First-principles data

With r2SCAN+D3(BJ)-ATM, we obtain for a neutral Be vacancy in zinc-blende BeS (F-43m) (54-atom cell) a net spin magnetic moment per cell of 2 μ_B and a maximum spin magnetic moment on a single atom of 0.199 μ_B. Calculations on a neutral vacancy on the Bi sublattice (VBi) (site 2 of 2) in rhombohedral FeBi2ScO6 (R3, No. 146) (30-atom cell) with PBE yield a net spin magnetic moment per cell of 12 μ_B and a maximum spin magnetic moment on a single atom of 3.890 μ_B. Calculations on a Bi-for-W substitution (BiW) in 2H-WSe2 (1 in 8) with HSE06 (remark: doubtful) yield a net spin magnetic moment per cell of 1 μ_B. With PBEsol, we obtain for a P-for-Se substitution (PSe) in a sheet of MoSe2 (4.17% P) (remark: doubtful: the moment doesn't fit the electron count, so bands are partly filled on this k-mesh) a net spin magnetic moment per cell of 0.774 μ_B and a maximum spin magnetic moment on a single atom of 0.082 μ_B. Calculations on a neutral vacancy on the Sc sublattice (VSc) (site 2 of 2) in tetragonal Y2Sc3N5 (I4/mmm, No. 139) (50-atom cell) with r2SCAN+D3(BJ) (remark: doubtful: the moment doesn't fit the electron count, so bands are partly filled on this k-mesh) yield a net spin magnetic moment per cell of 1.284 μ_B and a maximum spin magnetic moment on a single atom of 0.194 μ_B. Calculations on a Br-for-Te substitution (BrTe) in tetragonal AlGaLi2Te4 (I-4, No. 82) (25% Br) with LDA (remark: doubtful) yield a net spin magnetic moment per cell of 0.001 μ_B and a maximum spin magnetic moment on a single atom of 0.000 μ_B. Calculations on an Ag-for-Zn substitution (AgZn) (site 3 of 3) in monoclinic Zn3Mg2O5 (Cm, No. 8) (1 in 9) with PBEsol (remark: doubtful: it relaxed to a cell whose proportions differ from the given one's by over 8%) yield a net spin magnetic moment per cell of 0.750 μ_B and a maximum spin magnetic moment on a single atom of 0.206 μ_B. With PBEsol, we obtain for a C-for-N substitution (CN) (site 2 of 8) in monoclinic Sn3GeSi2N8 (Pm, No. 6) (12.5% C) (remark: doubtful) a net spin magnetic moment per cell of 0.111 μ_B and a maximum spin magnetic moment on a single atom of 0.056 μ_B.